Simulation summary

Ni substituting for Al at the asymmetric 52.2° grain boundary (3 -4 0)/(2 -11 10) (Σ75) in CsCl-type NiAl, lowest arrangement found, 1.63 antisite atoms per nm²; PBEsol (remark: not checked against measurements; may depend on the cell's size); per-antisite average segregation energy relative to a bulk NiAl substitutional site (negative values favour segregation): -0.81 eV